Calculated properties

Zr(NMe2)4 adsorbed on bare C54-TiSi2(001), coverage 0.64 per nm², intact
functional: r²SCAN+rVV10
remark: not checked against measurements; the thin slab distorts; the surface is metastable, as it has a lower form; a bond of the surface opens
adsorption energy, negative when adsorption is favourable: -3.63 eV

Mg at the Σ17(410)[001] STGB in fcc Cu, one solute atom per 0.79 nm²
functional: DFT (r2SCAN)
remark: not checked against measurements
ΔE$_{seg}$,FS from substitutional bulk Cu, minimum-energy site on either fracture surface, negative if bound: -0.92 eV

wurtzite Al0.83Sc0.17N with La on 2.08% of the cation sites, stress-free, one quasi-random Al39Sc8LaN48 cell, single domain
functional: DFT (PBEsol)
remark: the same calculation in r2SCAN+rVV10 missed its lab check
piezoelectric strain coefficient d$_{33}$: 12.8 pm/V
piezoelectric strain coefficient d$_{31}$: -5.0 pm/V
piezoelectric strain coefficient d$_{15}$: -4.0 pm/V
clamped-film piezoelectric coefficient d33,f along c: 8.03 pm/V

system of two uncharged Cu atoms in free space, lowest electronic state found, relative to the separate atoms
functional: scalar-relativistic MP2
remark: not checked against measurements
interatomic potential energy U(r) at r = 1.8 Å: -0.721 eV
interatomic potential energy U(r) at r = 2 Å: -1.893 eV

Ir(CH$_{2}$CHCH$_{2}$)$_{3}$ + O → Ir(CH$_{2}$CHCH$_{2}$)$_{2}$(CH$_{2}$CHCH) + OH reaction with all species adsorbed on Ir(211)
functional: harmonic transition-state theory on optB88-vdW//rev-vdW-DF2
remark: the same calculation in rev-vdW-DF2 missed its lab check on barriers
log10 of the forward rate coefficient in s⁻¹ per surface site at 200 °C, for unit coverages of the reactants: -7.1
log10 of the forward rate coefficient in s⁻¹ per surface site at 300 °C, for unit coverages of the reactants: -3.7
log10 of the forward rate coefficient in s⁻¹ per surface site at 400 °C, for unit coverages of the reactants: -1.4
log10 of the reverse reaction rate per site in s⁻¹ at unit coverages and 300 °C: -8.4

amorphous In-Ga-Zn oxide (In:Ga:Zn = 1:3:6), mean spectrum of 32 random O atoms, defect-free, 1 eV broadening, energy scale calibrated to ZnO's measured peak
functional: LAK with a full core hole on r²SCAN geometries
remark: such values missed their lab check; a learned potential made the glass
O K-edge onset energy (σ = 0.25 Mb): 532.16 eV
center of gravity of the O K-edge absorption from 528 to 548 eV: 538.55 eV
position of the only O K-edge absorption peak: 534.8 eV

CHCO* → CH* + CO* on Mo(111)
functional: harmonic transition-state theory on rev-vdW-DF2
remark: this method missed its lab check on barriers
log10(k$_{f}$/s⁻¹) at 200 °C: 8.0
log10(k$_{f}$/s⁻¹) at 300 °C: 8.9
log10(k$_{f}$/s⁻¹) at 400 °C: 9.6
log10 of the reverse reaction rate per site in s⁻¹ at unit coverages and 300 °C: 10.0

polar orthorhombic (Pca21) Hf0.5Zr0.5O2 with Y on 12.5% of the cation sites and compensating vacancies on 3.12% of the O sites, (111) film at +2% biaxial strain, one quasi-random Hf14Zr14Y4O62 cell
functional: DFT (r2SCAN)
remark: not checked against measurements; the polar phase is strongly distorted
mean electronic dielectric constant: 4.70